Simulation summary

ωB97X-D3(BJ) predicts that the reactant complex of the gas-phase ligand exchange Ti(N(CH3)2)2Cl2 + BH3 → TiH(N(CH3)2)Cl2 + BH2N(CH3)2 (singlet) has a B-N distance (bond that the reaction forms) of 3.43 Å and a B-N Mayer bond order (bond that the reaction forms) of 0.00.